Cs7LiPt4Br8Cl16 (Cmm2)
functional: r²SCAN
mean atomic volume: 32.0 Å3/atom

In4 Pd1 Rh3 (Im-3m), (110) surface plane
functional: r²SCAN+rVV10
surface energy per unit area: 1.31 J/m²

MgMn4N5 (P1)
functional: r²SCAN
remark: the magnetic order is undecided
max. atomic moment: 3.13 μB
net magnetization: 0.52 T
absolute DOS spin polarization at EF: 100 %
energy of the lowest non-ferromagnetic order relative to the ferromagnetic state: -134 meV per magnetic atom

BaYPt4 (F-43m)
functional: r²SCAN
mean atomic volume: 19.9 Å3/atom

Cu2 S3 Zn1 (P63/mmc)
functional: r²SCAN+rVV10
formation energy: -0.32 eV atom⁻¹

Ni16 Si7 Tm6 (Fm-3m)
functional: r²SCAN
formation energy: -0.72 eV atom⁻¹

Ge2 Hg1 Mg1 P4 (I-4)
functional: r²SCAN+rVV10
crystallographic density Dx: 4.67 g/cm^3
energy above the lowest-energy combination of other phases: 48 meV per atom
E_coh: 3.31 eV atom⁻¹

Ag12 S18 Sn1 Ti5 (P1)
functional: HSE
bandgap calculated with spin–orbit coupling (SOC): 1.47 eV

WP3 (Pnma)
functional: r²SCAN
mean atomic volume: 16.2 Å3/atom

Mo1 Sc1 W2 (P4/nmm)
functional: r²SCAN
formation energy: 0.02 eV atom⁻¹

Mg3Zn12GeF32 (Cmmm)
functional: HSE
calculated bandgap energy: 4.48 eV

MgSi2O5 (Pbcn)
functional: HSE
calculated minimum direct energy gap: 6.89 eV

Sb4TeSe5 (P2/m)
functional: HSE
calculated minimum direct energy gap: 0.46 eV
bandgap calculated with spin–orbit coupling (SOC): 0.30 eV

Ac1 As1 S1 (P4mm), (201) surface plane
functional: r²SCAN
remark: may be polar
surface energy per unit area: 0.70 J/m²

(H3O)6Sn2SbCl18·24H2O (P-1)
functional: r²SCAN+rVV10
remark: the magnetic order is undecided
magnetic moment: 0.01 Bohr magnetons per atom

Os2Ga5Si (Pc), (11-1) surface
functional: RPBE
Ead of H using RPBE: -0.70 eV
Ead of S using RPBE: -1.38 eV
ΔE_H* − ΔE_S* (RPBE): 0.68 eV

B4 Mo1 Os1 (P-6m2)
functional: r²SCAN
calculated bandgap energy: 0.00 eV

Ba2 Bi1 C1 (Cc)
functional: r²SCAN+rVV10
crystallographic density Dx: 6.01 g/cm^3
E_coh: 4.45 eV atom⁻¹

Mg2 N1 Sb3 Zr3 (P63/mcm)
functional: r²SCAN
formation energy: -0.79 eV atom⁻¹

Ir2 Pt4 Rh1 (R-3m)
functional: r²SCAN
formation energy: 0.01 eV atom⁻¹

Hf5 Hg4 N4 (P63/mmc)
functional: r²SCAN
magnetic moment: 0.00 Bohr magnetons per atom

Hf3 In1 Pd6 (P4/mmm), C at an interstitial site
functional: r²SCAN
single-atom carbon binding energy in the host: -0.84 eV
partial atomic volume of a single added C atom: 9.2 Å3
difference in total cell magnetic moment (with minus without one interstitial C atom): 0.00 μB

TaN (C2/m)
functional: r²SCAN
magnetic moment: 0.00 Bohr magnetons per atom

O5 Pd4 Sr1 (I4/m)
functional: GGA-PBEsol
rigidity modulus: 26 GPa
elastic modulus (E): 73 GPa